Task: estimate the r2SCAN+rVV10 result for the 121Sb Mössbauer spectrum of La7Bi2SbN2 (I4/mmm).
Answer: δ(Sb) relative to InSb 1.70 mm/s, e²qQ for Sb 0.38 mm/s, main component Vzz of the EFG tensor at Sb -0.87 ×10²¹ V/m² and asymmetry parameter η of the Sb EFG tensor 0.00

Q: What does r²SCAN give for the 121Sb Mössbauer spectrum of InRuSbO6 (P42nm)?
A: The δ(Sb) relative to InSb is 6.99 mm/s, the e²qQ for Sb is -2.95 mm/s, the main component Vzz of the EFG tensor at Sb is 6.73 ×10²¹ V/m² and the asymmetry parameter η of the Sb EFG tensor is 0.22.

Task: estimate the r2SCAN+rVV10 result for the 121Sb Mössbauer spectrum of In3Sb (indium antimonide) (P63/mmc).
Answer: δ(Sb) relative to InSb -2.53 mm/s, e²qQ for Sb -2.91 mm/s, main component Vzz of the EFG tensor at Sb 6.63 ×10²¹ V/m² and asymmetry parameter η of the Sb EFG tensor 0.00

Task: estimate the r²SCAN result for the 121Sb Mössbauer spectrum of ordered PtSb0.5As0.5 (P3m1).
Answer: δ(Sb) relative to InSb -0.69 mm/s, e²qQ for Sb -4.81 mm/s, main component Vzz of the EFG tensor at Sb 11.0 ×10²¹ V/m² and asymmetry parameter η of the Sb EFG tensor 0.00